DFT results

Crystal & Case & Functional & Remark & min. Ru-C bond distance [Å] & max. Ru-C bond distance [Å] & d(Ru–Ga_surf) [Å] & Perpendicular height above the outermost heavy atom of the adsorbate-free substrate [Å] \\
\hline
bare GaN (10-10) substrate & Ru atom (bonded to 9 C, and to Ga of the surface) of intact adsorbed RuCp2, areal coverage of 1.01 per square nanometer & r2SCAN+rVV10 & partly dissociated, with a bond stretched by over 18% & 2.13 & 2.23 & 2.53 & 2.8 \\